First-principles data

compound & space group & method & remark & mixing energy relative to KVF2Cl2 and KVH2Cl2 in the P4/mmm structure [meV atom⁻¹] \\
\hline
KVHFCl2 & Pmmm & N12 & doubtful: it includes the strain energy of another functional's geometry & -11.42 \\